Within ωB97M-V//r2SCAN+rVV10, Si₂Cl₆ on GaN(0001) terminated by a 3:1 mix of NH₂ and NH₃ on the top Ga atoms (coverage 0.95 per nm², reacted: split into Si2NH2Cl5 (with NH2 from the surface, unbound) and Cl (on Ga), 1 Si-Cl bond opened) (remark: not checked against measurements; the slab has an unscreened polarization field; other products may be lower) is found to have a reactive adsorption energy from the gas (negative if exothermic) of -1.69 eV.
Within RPBE-D3//r2SCAN+rVV10, β-Si₃N₄(0001) with 6.0 Si-H and 6.0 NH per nm² and adsorbed O₃ (coverage 0.67 per nm², reacted: split into OH (with H from the surface, on Si), O (on Si) and O (on N), 2 O-O bonds opened) (remark: not checked against measurements; other products may be lower) is found to have a reactive adsorption energy from the gas (negative if exothermic) of -3.82 eV.
Within HSE06-D3//r2SCAN+rVV10, hexafluoroacetylacetone (enol) adsorbed on Si(100)-(2×1), with one F on each dimer atom (coverage 0.85 per nm², reacted: 1 of its O on 1 Si, 1 of its C on 1 Si, inserted into a surface bond, and in the adsorbate 1 O-H bond opened and 1 O-H bond formed, and in the surface 1 Si-Si bond opened) (remark: not checked against measurements; other products may be lower) is found to have a reactive adsorption energy from the gas (negative if exothermic) of -1.33 eV.